## Be2HgZnSe4 [Cm], (010) surface, 9.7 Å film
DFT-PBEsol results
E_vac − E_CBM: 3.94 eV

## ZnPd₂LaMg [I4̄m2], neutral Zn-on-Pd antisite defect, 25-atom cell, from the pure elements
MACE-MPA-0 (machine-learned potential) results
E_f: 1.02 eV

## divanadium phosphide (V₂P) [Pnma], Mo on the vanadium site (13-fold site), 1 in 16
rMS-RPBEl results
remark: doubtful: it includes the strain energy of another functional's geometry
substitutional energy: 0.68 eV

## (110) Nb₂TaTiN₄ surface [P4mm], 8.6 Å film
DFT-PBEsol results
γ_surf: 1.38 J/m2

## (110) Al₃Cu₄W surface [P4/mmm], 7.8 Å film
EAM (force field) results
γ_surf: 1.60 J/m2

## Pb₂CaTe₃, (010) slab, about 10 Å thick, with Sr for the outermost Ca
HISS results
ionization energy: 4.72 eV

## Sn₅AuSb₄ [I4/mmm]
SG4 results
density of states N(E) averaged over approximately E_F ± 0.2 eV: 0.550 states/eV per atom

## RhSr₃N₃ [P6₃/m], Co on the Rh site, 1 in 4
DFT-HSE06 results
remark: doubtful: the cell isn't fully relaxed
substitutional energy: -0.73 eV